Calculated properties

| Formula | Symmetry | Case | Theory | Remark | Result |
|---|---|---|---|---|---|
| ordered Mg0.25Zn0.75Se | No. 215 | Ru interstitial, an ordered alloy, in the growth that favours it most, with chemical potentials relative to the elements of 0 eV for Ru | r²SCAN with HSE06 band edges | a lower state may be missing; an unsure finite-size correction; not checked against measurements | formation energy with Fermi level at valence band top (charge +3) 1.24 eV |
| HfSiO4 | No. 141 | W at the Si position, with the pure elements as reservoirs | HSE | a hybrid suits this metal reservoir poorly; not checked against measurements | formation energy with Fermi level at valence band top (charge -4) 30.61 eV |
| ferroelectric LiTaO3 | R3c | interstitial Fe, in the growth that favours it most, with chemical potentials relative to the elements of 0 eV for Fe | r²SCAN with HSE06 band edges | a lower state may be missing; not checked against measurements | formation energy with Fermi level at valence band top (charge +4) -10.11 eV; formation energy with Fermi level at valence band top (charge 0) 3.64 eV; formation energy with Fermi level at valence band top (charge -1) 8.94 eV; formation energy with Fermi level at valence band top (charge -2) 14.04 eV |
| Al7BN8 | No. 8 | Mo interstitial, an ordered alloy, with the pure elements as reservoirs | HSE | a lower state may be missing; a hybrid suits this metal reservoir poorly; not checked against measurements | formation energy with Fermi level at valence band top (charge 0) 4.28 eV; formation energy with Fermi level at valence band top (charge -1) 8.37 eV; formation energy with Fermi level at valence band top (charge -2) 12.88 eV; formation energy with Fermi level at valence band top (charge -3) 17.70 eV |
| ordered ZnSe0.25S0.75 | No. 215 | K interstitial, an ordered alloy, in the growth that favours it most, with chemical potentials relative to the elements of -1.4 eV for K | r²SCAN with HSE06 band edges | a lower state may be missing; not checked against measurements | formation energy with Fermi level at valence band top (charge +1) 1.75 eV; formation energy with Fermi level in mid gap 3.26 eV |
| ordered In0.25Al0.75As | No. 215 | Se at the As position, an ordered alloy, in the growth that favours it most, with chemical potentials relative to the elements of -1.18 eV for Se and -0.5 eV for As | r²SCAN with HSE06 band edges + a hydrogenic model with r²SCAN's band mass | not checked against measurements | formation energy with Fermi level at valence band top (charge 0) 1.43 eV |
| ordered Ga0.875Al0.125As | No. 216 | C at the Al position, an ordered alloy, in the growth that favours it most, with chemical potentials relative to the elements of 0 eV for C and -1.25 eV for Al | r²SCAN with HSE06 band edges | not checked against measurements | formation energy with Fermi level at valence band top (charge +1) 3.27 eV; formation energy with Fermi level at valence band top (charge 0) 4.27 eV; formation energy with Fermi level at valence band top (charge -1) 5.51 eV; formation energy with Fermi level in mid gap 4.01 eV |
| ordered Ga0.25Al0.75P | No. 215 | vanadium at the Al position, an ordered alloy, in the growth that favours it most, with chemical potentials relative to the elements of -1.02 eV for V and -0.67 eV for Al | r²SCAN with HSE06 band edges | not checked against measurements | formation energy with Fermi level at valence band top (charge +2) 1.25 eV; formation energy with Fermi level at valence band top (charge +1) 1.18 eV; formation energy with Fermi level at valence band top (charge 0) 1.54 eV; formation energy with Fermi level at valence band top (charge -1) 3.66 eV; formation energy with Fermi level at valence band top (charge -2) 6.55 eV; formation energy with Fermi level in mid gap 1.54 eV |
| BiSbTe3 | P2/m | Mo on Sb's site, an ordered alloy, in the growth that favours it most, with chemical potentials relative to the elements of -0.48 eV for Mo and 0 eV for Sb | r²SCAN+rVV10 with HSE06 band edges | an unsure finite-size correction; the defect may not keep this charge in a larger cell; not checked against measurements | formation energy with Fermi level at valence band top (charge +2) 1.47 eV; formation energy with Fermi level at valence band top (charge +1) 1.21 eV |
| rhombohedral Bi2Se3 | No. 166 | K interstitial, in the growth that favours it most, with chemical potentials relative to the elements of -2.29 eV for K | r²SCAN+rVV10 with HSE06 band edges + a hydrogenic model with r²SCAN's band mass | a lower state may be missing; not converged with the cell's size; not checked against measurements | formation energy with Fermi level at valence band top (charge 0) 1.48 eV |
| Si2CN4 | No. 41 | Gd at the C position, with chemical potentials relative to the elements of -4.99 eV for Gd and 0 eV for C | r²SCAN with HSE06 band edges | the host itself is unstable; the chemical potentials are unsure; not converged with the cell's size; an unsure finite-size correction; the guest's 4f shell is frozen; not checked against measurements | formation energy with Fermi level at valence band top (charge +3) 1.04 eV |
| ferroelectric LiNbO3 | R3c | Br on O's site, in the growth that favours it most, with chemical potentials relative to the elements of -1.47 eV for Br and -3.56 eV for O | r²SCAN with HSE06 band edges + a polaron self-interaction correction | not checked against measurements | formation energy with Fermi level at valence band top (charge 0) 3.19 eV |
| ordered Mg0.5Zn0.5Se | No. 115 | W at the Zn position, an ordered alloy, in the growth that favours it most, with chemical potentials relative to the elements of 0 eV for W and -0.74 eV for Zn | r²SCAN+rVV10 with HSE06 band edges | an unsure finite-size correction; not checked against measurements | formation energy with Fermi level at valence band top (charge +4) 1.16 eV; formation energy with Fermi level at valence band top (charge +3) 0.68 eV |
| MgAl2O4 spinel | No. 227 | Nb at the Mg position, in the growth that favours it most, with chemical potentials relative to the elements of -0.27 eV for Nb and -2.07 eV for Mg | r²SCAN with HSE06 band edges | not checked against measurements | formation energy with Fermi level at valence band top (charge +2) -5.60 eV; formation energy with Fermi level at valence band top (charge +1) -1.71 eV; formation energy with Fermi level at valence band top (charge 0) 4.46 eV; formation energy with Fermi level at valence band top (charge -1) 11.63 eV; formation energy with Fermi level at valence band top (charge -2) 18.79 eV; formation energy with Fermi level in mid gap 1.58 eV |
| Ta3N5 | No. 63 | Gd at the Ta position, on the 4c site with 6 N neighbours at a mean 2.08 Å, with chemical potentials relative to the elements of -3.28 eV for Gd and -1.68 eV for Ta | r²SCAN with HSE06 band edges | the guest's 4f shell is frozen; not checked against measurements | formation energy with Fermi level at valence band top (charge +2) 2.01 eV; formation energy with Fermi level at valence band top (charge +1) 2.85 eV |
| hexagonal CdSe | - | Te at the Se position, in the growth that favours it most, with chemical potentials relative to the elements of -1.03 eV for Te and -1.45 eV for Se | r²SCAN+rVV10 with HSE06 band edges | not checked against measurements | formation energy with Fermi level at valence band top (charge +2) 0.70 eV; formation energy with Fermi level at valence band top (charge 0) 0.10 eV; formation energy with Fermi level in mid gap 0.10 eV |